{"formula": "LaIrGa3", "sg": "I4mm, #107", "xc": "MACE-MPA-0 (machine-learned potential)", "volume [Å³ per atom]": 20.4}
{"formula": "Zr4CuPd3Al4", "sg": "P2/m, #10", "xc": "r²SCAN", "net magnetic moment [μB per atom]": 0.32}
{"formula": "YTlSSe", "sg": "P-6m2, #187", "case": "uniaxially strained by -3.6% along [0001], zero transverse strain", "xc": "PET-MAD-S 1.6 (machine-learned potential)", "remark": "without LO-TO splitting", "highest zone-center phonon frequency [cm⁻¹]": 281}
{"formula": "BeZn4SSe4", "sg": "R3m, #160", "xc": "r²SCAN", "mean electron effective mass [electron masses]": 0.16}
{"formula": "HfZrS3Te", "sg": "P3m1, #156", "xc": "HSE03", "computed band gap [eV]": 0.00}
{"formula": "Ni3Cu", "sg": "R-3m, #166", "xc": "LDA", "density of states within about 0.4 eV of the Fermi level [states/eV per atom]": 1.391, "spin polarisation near the Fermi level [%]": -46.79, "largest spin moment on one atom [μB]": 0.605}
{"formula": "TaWV2C4", "sg": "P2/m", "xc": "HSE06", "volume [Å³ per atom]": 9.7}
{"formula": "Sc4AlC2Sb", "sg": "P-6m2", "xc": "PBEsol", "density of states within about 0.2 eV of the Fermi level [states/eV per atom]": 0.498, "shear modulus (Hill average) [GPa]": 60.56, "Young's modulus (Hill average) [GPa]": 150.8, "elastic constant C11 [GPa]": 188.7, "elastic constant C12 [GPa]": 68.52, "elastic constant C13 [GPa]": 46.24}
{"formula": "Ag3AlGa2O6", "sg": "C2/m, #12", "xc": "DD-r2SCANH", "computed band gap [eV]": 2.82}
{"formula": "SbTe3Se2", "sg": "Pm, #6", "xc": "PBEsol", "density of states within about 0.4 eV of the Fermi level [states/eV per atom]": 0.420, "highest zone-centre vibration of the computed cell [cm⁻¹]": 162.2}
{"formula": "Ni2TaPO7", "sg": "Cm, #8", "xc": "HSE06", "remark": "not the ground state", "formation energy [eV per atom]": -2.21}
{"formula": "Sr2In2O5", "sg": "P4/mmm, #123", "xc": "LDA", "remark": "doubtful: the gap is so narrow that the bands may be inverted", "hole mass (harmonic mean over directions) [m_e]": 0.786}
{"formula": "AlTiSiN", "sg": "P63mc, #186", "xc": "PBEsol", "remark": "without LO-TO splitting", "highest zone-center phonon frequency [cm⁻¹]": 540}
{"formula": "RbLi2P", "sg": "R-3m", "xc": "PBEsol", "volume [Å³ per atom]": 23.1}
{"formula": "Cu3Al3SiSe8", "sg": "P-4, #81", "xc": "PBEsol", "elastic Debye temperature [K]": 290.1}
{"formula": "InAl2AsBi2", "sg": "P3m1, #156", "case": "at the lattice parameters of InAl2AsSb2", "xc": "MS2", "density of states within about 0.2 eV of the Fermi level [states/eV per atom]": 0.055}